{"formula": "copper", "sg": "Fm-3m", "case": "cleavage fracture on a (100) plane decorated with Mg_Cu substitutional defects, 3.92 Mg per nm² or 1 per 4 primitive cells of the plane, neutral cell, cut between atomic planes 1.79 Å apart", "xc": "PBEsol on rescaled r²SCAN geometries", "remark": "the same calculation in r2SCAN missed its lab check", "E_seg per Mg atom (bulk → relaxed cleavage surface, negative values weaken cohesion) [eV]": -0.76, "relative change in relaxed cleavage energy compared with the pristine crystal [%]": -13.2}